Q: What does PBEsol on r2SCAN geometries give for the recoil ejection of Cl from the surface of Si(100)-(2×1), with one OH and one H on each dimer, and every OH on the same side of the row, then modified (OH replaced by Cl: 1.7 per nm²) (kick along the outward normal to the Cl atom, which has 1 Cl-Si bond to the surface and lies 0.10 Å below the highest atom, 1.18 nm² cell at 0 K) (remark: the same calculation in r2SCAN missed its lab check on differences between elements' cohesive energies)?
A: The frozen-atom removal energy (to take neutral Cl far away with every atom frozen) is 4.45 eV.